Calculated properties

* orthorhombic YSc2O4 (space group Cmcm), P on the O site (next to 2 Sc and 2 Y), 1 in every 24 substituted: SOGGA density of states within about 0.4 eV of the Fermi level 0.203 states/eV per atom
* orthorhombic Sr2Au3Ga (space group Pmm2), neutral Au vacancy defect (next to 1 Au and 2 Ga), 24 atoms/cell: DFT-LDA density of states within about 0.4 eV of the Fermi level 0.522 states/eV per atom